At the PBEsol on HSE06 geometries level, the Ge_Zr–Nb_Zr center in monoclinic zirconium(IV) oxide (charge 0, spin 1/2, about C1 symmetry, nucleus: Zr with 7 O at 2.05 to 2.28 Å, 3.65 Å from the atom with the most spin) (remark: hardly checked against measurements for such a metal; this charge is never the stable one; the isotropic part lacks core polarization) shows an axial ⁹¹Zr hyperfine coupling b (A∥ = a + 2b) of -1.57 MHz.